Simulation summary

orthorhombic LuInO$_3$ (#73) by r²SCANh (remark: without LO-TO splitting) => highest-frequency Γ mode without LO–TO splitting 623 cm-1